Simulation summary

r2SCAN+D3(BJ) gives a neutral Si vacancy (9-fold site) in MgRh6Si4 (space group P-6m2) (33-atom cell) a mean density of states in a window of roughly ±0.4 eV centred on E$_{F}$ of 0.495 states/eV per atom. PBEsol predicts that the (110) surface plane of Ca$_{4}$Ga$_{2}$N (space group I4$_{1}$/amd) (8.4 Å thick) has a specific surface energy of 0.90 J m-2. PBEsol gives Ba2Ca2SbBiS (space group I4mm) a V/N of 34.6 Å3/atom. PBEsol gives RhPt$_{2}$Cu$_{4}$Ni (space group I4/mmm) a formation energy from the elements of 0.00 eV/atom.